Calculated properties

At the HSE06 on r2SCAN geometries level, an O atom (bonded to 3 In; 2.69 Å from the defect) at an O vacancy (charge 0; the missing O was bonded to 3 In and 1 Ga; nearest metals Ga at 1.6 Å, In at 1.8 Å, In at 2.6 Å, In at 2.7 Å and Ga at 3.2 Å) in a-In–Ga–Zn–O with cation ratio In:Ga:Zn = 1:4:1 (remark: such values missed their lab check; a learned potential made the glass) shows a quadrupole coupling C_Q of ¹⁷O of 4.88 MHz.
According to r2SCAN+rVV10 with HSE06 band edges, Ir_Cd in wurtzite cadmium selenide has a lowest stable charge of 0.00 e.
At the HSE06 on r2SCAN geometries level, F-doped α-Ga2O3 (R-3c) with 2.08% of the O sites substituted (1.3×10²¹ cm⁻³) (regularly spaced neutral dopants, constrained to the pristine r2SCAN cell, no SO coupling) (remark: this method missed its lab check) shows an optical effective mass (undoped host with as many electrons in rigid bands) of 0.422 m_e and a unscreened plasma energy (undoped host with as many electrons in rigid bands) of 2.06 eV.
According to harmonic transition-state theory on optB88-vdW//rev-vdW-DF2, the reaction SiH2I2* → SiHI2* + H* on Si-terminated CoSi2(111) precovered with 9.0 Cl per nm² (1.12 nm² cell) (remark: the same calculation in rev-vdW-DF2 missed its lab check on clean surfaces' barriers; the surface itself rearranges; the layer rearranges into a higher form than its reference, and a lower one may exist; may include a further rebuilding of the surface) has a log10 of the forward rate constant in s⁻¹ (200 °C) of -7.5, a log10 of the forward rate constant in s⁻¹ (300 °C) of -3.9, a log10 of the forward rate constant in s⁻¹ (400 °C) of -1.4, a log10 of the backward rate constant in s⁻¹ (300 °C, per site at unit coverages) of 9.7 and a log10 of the reaction probability per collision from the gas (300 °C, if the layer doesn't block it) of -16.5.
At the r²SCAN level, InSb (F-43m) with C on 1.56% of the Sb sites (2.3×10²⁰ cm⁻³) (periodic array of neutral dopants, at the undoped r2SCAN+rVV10 lattice, no spin-orbit coupling) (remark: not checked against measurements) shows a Fermi level below the valence band edge (undoped host with as many holes in rigid bands) of 0.128 eV and a density of states at the Fermi level (undoped host with as many holes in rigid bands) of 2.7e+21 per eV per cm³.
At the binary-encounter-Bethe (BEB) theory on G0W0 levels//ωB97X-D3(BJ) level, gaseous Ru(chd)(CO)2 (name: dicarbonyl(1,3-cyclohexadiene)ruthenium) (remark: not checked against measurements) shows a peak total electron-impact ionization cross section of 28.3 Å² and an electron energy at the peak of the ionization cross section of 76 eV.
According to r2SCAN on r2SCAN+rVV10 geometries, a Cl atom (bonded to 2 Zn of the surface; Cl-surface Zn 2.25 to 2.47 Å) of the adsorbed product of the step TiCl3* → TiCl2* + Cl* (earlier: TiCl4 dissociates at its bond to Cl) on pristine (10-10)-oriented slab of wurtzite-phase ZnO (surface concentration Γ = 0.75 nm⁻²) (remark: the product may have lower forms) has a Bader charge of Cl (ground state) of -0.59 e, a Bader charge of Cl (with the core hole, counting its charge) of 0.06 e and an adsorbate's gain of Bader electrons with the core hole (which overstates the charge transfer) of 0.27.
At the PBE0-D3(BJ)/SMD//B3LYP-D4 level, the oxidation of the Si-Si bond in the silicon cluster model SiH(SiH3)F-SiH3 by aqueous H2O2/NH3 (3 extra waters included explicitly, relative to the preassociated etchant at 1 M, multistep oxidation path) (remark: this method missed its lab check) shows a Gibbs energy of the reactant complex relative to the separated reactants (25 °C) of 22.0 kJ/mol, a Gibbs energy of the intermediate relative to the separated reactants (adduct, 25 °C) of 8.0 kJ/mol, a Gibbs energy of the second transition state relative to the separated reactants (Si-O forms, Si-Si breaks, O-O breaks and 2 H transfers, 25 °C) of 29.5 kJ/mol and a Gibbs energy of the product complex relative to the separated reactants (25 °C) of -491.7 kJ/mol.
At the r2SCAN+rVV10 level, a free-standing (011) slab of polar orthorhombic (Pca21) ZrO2 with 12 cation layers (polar axis along c, clean surfaces) (remark: not checked against measurements; it may have no barrier to the lower form; only metastable) shows an effective coordination number in cation layer 7 (counted from the polarization's positive face) of 6.4, an effective coordination number in cation layer 8 (counted from the polarization's positive face) of 6.5, an effective coordination number in cation layer 9 (counted from the polarization's positive face) of 6.3, an effective coordination number in cation layer 10 (counted from the polarization's positive face) of 6.5, an effective coordination number in cation layer 11 (counted from the polarization's positive face) of 6.1 and an effective coordination number in cation layer 12 (counted from the polarization's positive face) of 5.3.
At the r²SCAN level, an O atom (bonded to 3 Ga; 2.70 Å from the defect) at an O vacancy (charge 0; the missing O was bonded to 1 In and 2 Ga; nearest metals In at 1.6 Å, Ga at 1.7 Å, Ga at 2.4 Å, Ga at 3.2 Å and Ga at 3.7 Å) in amorphous InGaO_x (In/Ga = 1/2) (remark: such values missed their lab check; a learned potential made the glass) shows a quadrupole coupling C_Q of ¹⁷O of 5.01 MHz and a field-gradient asymmetry η of 0.28.
According to r²SCAN, O on N's site next to Sc on Al's site in wurtzite AlN (space group P63mc) (charge +1) (remark: such values missed their lab check) has an initial-state N 1s binding-energy shift from the perfect crystal (mean over 2 atoms 2.6 Å from the defect's centre, the lower in value of 2 sorts there) of 0.32 eV, an initial-state N 1s binding-energy shift from the perfect crystal (one atom 2.6 Å from the defect's centre, the higher in value of 2 sorts there) of 0.45 eV, an initial-state N 1s binding-energy shift from the perfect crystal (one atom 2.8 Å from the defect's centre) of 0.96 eV, an initial-state N 1s binding-energy shift from the perfect crystal (mean over 4 atoms 3.2 Å from the defect's centre) of 0.67 eV, an initial-state N 1s binding-energy shift from the perfect crystal (mean over 2 atoms 3.5 Å from the defect's centre) of 0.57 eV and an initial-state N 1s binding-energy shift from the perfect crystal (mean over 2 atoms 3.8 Å from the defect's centre) of 0.51 eV.
According to optB86b-vdW on r2SCAN geometries, Pt_Mo in hexagonal molybdenum phosphide (space group P-6m2, No. 187) (chemical potentials bounded by the elemental phases or spontaneous vacancy formation, competing compounds not considered) (remark: not checked against measurements) has a solution energy (Mo-rich, Pt from bulk Pt) of 2.10 eV and a solution energy (P-rich, Pt from bulk Pt) of 0.72 eV.